[DFT (PBE)] InGa2Al2As5 (No. 8), -1% uniaxial strain along [010]: cell length a = 13.68 Å, cell parameter along the b axis = 4.082 Å, c = 10.12 Å, density = 4.598 g cm⁻³, ⟨dNN⟩ = 2.497 Å, shortest bond length from As to its first coordination sphere = 2.470 Å
[DFT (PBE)] RuCo (No. 12), +1.5% uniaxial strain along [010]: cell length a = 9.348 Å, cell parameter along the b axis = 2.687 Å, c = 4.449 Å, density = 10.76 g cm⁻³, ⟨dNN⟩ = 2.536 Å, shortest bond length from Co to its first coordination sphere = 2.516 Å
[DFT (PBEsol)] FeB2N3 (No. 155), spins ferromagnetic: cell length a = 4.464 Å, c = 18.48 Å, density = 3.734 g cm⁻³, ⟨dNN⟩ = 1.510 Å
[DFT (r2SCAN)] Pb3STe2 (I4/mmm): cell length a = 4.514 Å, c = 19.02 Å, density = 7.788 g cm⁻³, ⟨dNN⟩ = 3.077 Å, shortest bond length from S to its first coordination sphere = 2.955 Å, longest S–neighbour distance in the first coordination sphere = 3.192 Å
[DFT (PBE)] HfZrMo4N6 (No. 146): cell length a = 5.076 Å, c = 17.34 Å, density = 9.498 g cm⁻³, ⟨dNN⟩ = 2.207 Å, shortest bond length from Mo to its first coordination sphere = 2.193 Å, longest Mo–neighbour distance in the first coordination sphere = 2.244 Å
[DFT (r2SCAN)] CaCdZn6S8 (P-42m): cell length a = 5.560 Å, c = 11.13 Å, density = 3.866 g cm⁻³, ⟨dNN⟩ = 2.386 Å
[DFT (r2SCAN)] Ag2PdSn (No. 6), -1% biaxial strain in the (100) plane: cell length a = 5.250 Å, cell parameter along the b axis = 4.678 Å, c = 5.759 Å, density = 10.35 g cm⁻³, ⟨dNN⟩ = 2.802 Å, shortest bond length from Sn to its first coordination sphere = 2.769 Å
[DFT (PBEsol)] hcp copper, -0.8% biaxial strain in the (0001) plane: cell length a = 2.504 Å, c = 4.143 Å, density = 9.381 g cm⁻³, ⟨dNN⟩ = 2.504 Å, shortest bond length from Cu to its first coordination sphere = 2.504 Å, longest Cu–neighbour distance in the first coordination sphere = 2.526 Å [experiment: unstrained Cu (fcc, Fm-3m): density 8.93 g/cm³]